DFT results

ZnGaN2 (P-4m2) | RPA@r2SCAN (remark: doubtful: the cell and its end members may not have kept one structure) | energy of mixing from ZnN and GaN in the F-43m structure: 19.81 meV/atom